Simulation summary

crystal  space group  system  functional  remark  result
Gd$_{3}$SnO  C222  Si$_{Sn}$ center, 1 in 6  DFT-PBEsol  -  electronic DOS in a window of about ±0.4 eV centered on the Fermi energy 1.325 states/eV per atom; near-E$_{F}$ spin polarization 1.10 %; total magnetic moment per cell 0.188 μB; largest atomic spin magnetic moment 6.908 μB
In2Ga2AlN5  I-4m2  neutral Ga-on-In antisite, 50-atom cell  evGW0@PBEsol  -  calculated largest eigenvalue gap in the neighborhood of the Fermi level 1.544 eV; calculated E$_{gap}$ (HOMO-LUMO) 1.544 eV
ZrPtSe$_{2}$Te$_{2}$  Cm  nanosheet, 2 layers  r²SCAN+D3(BJ)  -  avg. NN distance r$_{NN}$ 2.617 Å; separation of the outermost nuclei along the surface normal 9.782 Å; avg. interlayer spacing 6.339 Å
NbMo$_{2}$  P$\bar{3}$m1  -  DFT-PBEsol  -  C33 357.1 GPa; C44 125.3 GPa; ν$_{H}$ 0.312; longitudinal sound speed in the polycrystalline material 6.268 km s⁻¹; transverse sound velocity v$_{t}$ of the polycrystalline aggregate 3.278 km s⁻¹; Debye temperature from elastic constants 433.9 K
In$_{3}$P$_{2}$Sb  Cmc2$_{1}$  (110)-oriented surface, 12.7 Å film  DFT (LDA)  -  electron affinity χ 4.3 eV
SnS$_{2}$  R$\bar{3}$m  Ca$_{Sn}$ center (site 2 of 2), 1 in 12  HSE06+D3(BJ)  -  total magnetic moment per cell 2 μB
CdPo  F$\bar{4}$3m  (110)-oriented surface, 14.2 Å film  DFT-HSE06  -  calculated minimum direct energy gap 1.028 eV
ordered GaSe$_{0.25}$S$_{0.75}$  P$\bar{6}$m2  Zn$_{Ga}$ center (site 4 of 4), 1 in 24  HSE06+D3(BJ)  doubtful  total magnetic moment per cell 1 μB